Computed values

PET-OMat-S (machine-learned potential) run on orthorhombic InGa3As2Sb2 in Pmm2, No. 25 finished: elastic Debye temperature = 252.5 K
optB88-vdW run on orthorhombic tantalum disilicide in Pnma, No. 62 finished: density of states within about 0.4 eV of the Fermi level = 0.439 states/eV per atom
DFT-PBEsol run on orthorhombic Sc4SbTe3 in Pmm2, No. 25 finished: bulk modulus = 70 GPa
DFT-r2SCAN run on tetragonal Sc4CAs2 in I4/mmm, No. 139, in the unit cell of Sc4CSb2 finished: bulk modulus = 47 GPa
DFT-r2SCAN run on Ag5Mn2Sb in I4/mmm, on the lattice of Pd5Mn2Sb finished: density of states within about 0.2 eV of the Fermi level = 0.407 states/eV per atom, largest spin moment on one atom = 4.145 μB
DFT-r2SCAN run on tetragonal BaPdSiGe2 in I4mm, No. 107, (001) biaxial strain, ε = +0.75% finished: density of states within about 0.2 eV of the Fermi level = 0.379 states/eV per atom, energy relative to the unstrained cell = 0.900 meV/atom, mean in-plane stress, positive in tension = 1.031 GPa
r2SCAN+D3(BJ) run on rhombohedral carbon ditelluride in R-3m, No. 166 finished: computed band gap = 1.1 eV
DFT-PBEsol run on tetragonal Sc2ZrPd in P4/mmm, No. 123 finished: density of states within about 0.2 eV of the Fermi level = 1.112 states/eV per atom, mean Fermi velocity = 3.018 10⁵ m/s, shear modulus (Hill average) = 42.92 GPa, Young's modulus (Hill average) = 111.4 GPa, elastic constant C11 = 157.9 GPa, elastic constant C12 = 62.73 GPa
LAK run on monoclinic K2AgMnBr6 in C2/m, No. 12, ferromagnetic finished: largest spin moment on one atom = 4.149 μB
DFT-PBEsol run on monoclinic PdCu3Au in Cm, No. 8 finished: density of states within about 0.2 eV of the Fermi level = 0.326 states/eV per atom
MGGAC run on hexagonal AlB5N5P in P-6m2, No. 187 finished: electron effective mass = 0.57 m_e
TASK run on tetragonal ZrNi8 in I4/mmm, No. 139, antiferromagnetic order between adjacent (001) planes finished: magnetic moment = 0.0 μB/atom
r2SCAN+rVV10 run on trigonal AlAgMo2O8 in P-3m1, No. 164 finished: computed band gap = 3.3 eV
MACE-MPA-0 (machine-learned potential) run on orthorhombic CoCu3Al4 in Cmmm, No. 65 finished: shear modulus (Hill average) = 38.88 GPa, Young's modulus (Hill average) = 106.6 GPa, Poisson's ratio (Hill average) = 0.370, longitudinal speed of sound in a polycrystal = 5.687 km/s, transverse speed of sound in a polycrystal = 2.579 km/s, elastic Debye temperature = 371.1 K
MACE-MPA-0 (machine-learned potential) run on orthorhombic Ir3B2 in Imma, No. 74, -1.5% uniaxial deformation along [001] finished: energy relative to the unstrained cell = 2.816 meV/atom, uniaxial stress, positive in tension = -5.009 GPa
TASK run on Cu2GeSSe2 in Cmc21 finished: computed smallest direct gap = 0.683 eV
DFT-r2SCAN run on tetragonal Sr2Pt4Ga3Al in P-4m2, No. 115, -1% uniaxial deformation along [001] finished: density of states within about 0.2 eV of the Fermi level = 0.514 states/eV per atom, energy relative to the unstrained cell = 0.505 meV/atom, uniaxial stress, positive in tension = -0.305 GPa
PET-OMAD-S (machine-learned potential) run on Li3PSe4 in Pmn21 finished: shear modulus (Hill average) = 10.04 GPa, Young's modulus (Hill average) = 26.76 GPa, Poisson's ratio (Hill average) = 0.332, longitudinal speed of sound in a polycrystal = 3.436 km/s, transverse speed of sound in a polycrystal = 1.723 km/s, elastic Debye temperature = 203.6 K
DFT-r2SCAN run on tetragonal LaMnGe in P4/nmm, No. 129, [001] axis strained by +2%, remaining dimensions unchanged (remark: doubtful: it relaxed to a cell whose proportions differ from the given one's by over 8%) finished: magnetic moment = 1.3 μB/atom
rev-vdW-DF2 run on monoclinic Ta2WSnS8 in Cm, No. 8, at a pressure of 1 GPa (remark: doubtful: this method may have relaxed the cell to another structure than the given one) finished: density of states within about 0.4 eV of the Fermi level = 0.366 states/eV per atom
rev-vdW-DF2 run on monoclinic ruthenium tetroxide in C2/c, No. 15 finished: electron effective mass = 2.45 m_e
DFT-PBEsol run on orthorhombic CaSn2Te3 in Immm, No. 71 finished: formation energy = -0.7 eV/atom
MS-B86bl run on ZnNi5 in P6/mmm (remark: doubtful: it includes the strain energy of another functional's geometry) finished: formation energy = 0.2 eV/atom
DFT-PBEsol run on InPbTeF in P4/nmm finished: volume = 25 Å³/atom